Computed values

formula, space group, functional, result
TaRh2Pt6, P42/mnm, r²SCAN, shortest Rh–Pt bond length 2.69 Å; shortest Ta–Rh bond length 2.72 Å; shortest Ta–Pt bond length 2.73 Å
ZrNiAs, P6_3/mmc, r²SCAN, shortest Ni–As bond length 2.24 Å; shortest Zr–Ni bond length 2.90 Å
La2RuRhB2N2, P-4m2, r²SCAN, unscreened plasma frequency 4.09 eV; root mean square (RMS) electron velocity on the Fermi surface 5.40 ×10⁵ m/s; figure of merit ρ0λ 16.7 ×10⁻¹⁶ Ω m²; smallest principal plasma frequency 2.36 eV; plasma frequency along the direction where it is highest 4.73 eV; product of resistivity and electron mean free path along the most favourable axis 12.5 ×10⁻¹⁶ Ω m²
TiFeIrIn, F-43m, r²SCAN, electronic density of states N(EF) with SO coupling 0.55 per eV per atom
Gd2CuPo2O6(SO4)2, P-1, r2SCAN+U, mean atomic volume 14 Å^3/atom
Tl3Ba2PaO6, C2/m, r²SCAN, ΔE(VB1–VB2) 0.27 eV
Fe2Ni2Cu, C2/m, r²SCAN, interband ε2 at 3 eV 14; interband ε2 at 5 eV 5.9
Co4Pt, I4/m, r²SCAN, N_3d(EF) of Co in states/(eV·Co atom) 0.93; N_5d(EF) of Pt in states/(eV·Pt atom) 0.38
Ra3HgTa2O9, P-3m1, r²SCAN, ΔEf -2.8 eV atom⁻¹
Y2Cu3ZnGe4, P-4m2, r²SCAN, ε′(633 nm) 4.4; ε″(633 nm) 24
C7H12Li2O11S, P-1, r2SCAN+rVV10, shortest H–O bond length 0.97 Å; shortest H–C bond length 1.08 Å; shortest C–O bond length 1.26 Å; nearest-neighbour C–C distance 1.39 Å; shortest O–S bond length 1.46 Å; shortest Li–O bond length 1.88 Å
Ba3Zn9Al2, Immm, r²SCAN, ΔEf -0.2 eV atom⁻¹
KLiRhCl6, P312, r2SCAN+rVV10, Rh magnetic moment 0.53 μ_B; Cl magnetic moment 0.05 μ_B
K2EuP4O12, I-4, r²SCAN, per-atom electron population of the occupied K(3p) states 6.0; occupied K 3p band center relative to the valence band maximum -16.29 eV; per-atom electron population of the occupied Eu(5d) states 0.8; occupied Eu 5d band center relative to the valence band maximum -8.27 eV; per-atom electron population of the occupied Eu(4f) states 7.0; occupied Eu 4f band center relative to the valence band maximum -0.06 eV
Ni4Rh2Zn, C2/m, r²SCAN, N_3d(EF) of Ni in states/(eV·Ni atom) 0.84; N_4d(EF) of Rh in states/(eV·Rh atom) 0.81; N_3d(EF) of Zn in states/(eV·Zn atom) 0.021
Li2C2, Immm, r²SCAN, "bulk-to-shear modulus ratio 1.44; longitudinal speed of sound 7.89 km s⁻¹; transverse acoustic velocity 4.73 km s⁻¹; average speed of sound 5.23 km s⁻¹; θ_Debye 687 K; κL,min 1.9 W/mK"